{"compound": "amorphous InGaZnO4 quenched at 3 K/ps", "system": "O atom (bonded to 2 In and 2 Zn at 1.97 to 2.19 Å), pristine structure from quench run 7", "method": "r²SCAN with semicore states", "remark": "such values missed their lab check; a learned potential made the glass", "¹⁷O quadrupole coupling constant (C_Q) [MHz]": 2.80}